First-principles data

According to r²SCAN+rVV10, an isolated slab of 3 cation layers cut parallel to the (001) plane of β-Ga2O3 (space group C2/m) (hkl relative to a 12.2 Å × 3.0 Å × 5.8 Å cell, unpassivated) (remark: not checked against measurements; it may have no barrier to the lower form; only metastable) has a polar displacement of the cations relative to the anions in the film's middle (in-plane magnitude) of 0.021 Å.